Computed values

At the PBE level, beta-CrO2H (Pnnm) shows a density of 4.53 g/cm³, an energy above competing phases of 31 meV/atom and a cohesive energy of 4.76 eV/atom. When it is measured, the density is 4.574 g/cm³ (guyanaite, calculated from X-ray cell). At the r²SCAN+D4 level, (H3PO)(PI3) (P1) shows a density of 3.59 g/cm³ and an energy above competing phases of 117 meV/atom.